Simulation summary

HSE06 ΔSCF on r2SCAN+rVV10 geometries gives a Cl atom (bonded to Mo, and to Si of the surface) of intact adsorbed MoOCl4 on hydrogen-passivated Si(100)-2×1 surface with a single H on every dimer atom (surface coverage 0.85 nm⁻²) (remark: not checked against measurements; partly dissociated, with a bond stretched by over 18%; at best metastable, as a reacted form is lower; a bond of the surface opens) a Cl 2p3/2 core-electron binding energy shift (ΔCEBE) relative to Cl bound to Mo in an isolated MoOCl4 molecule of -1.59 eV.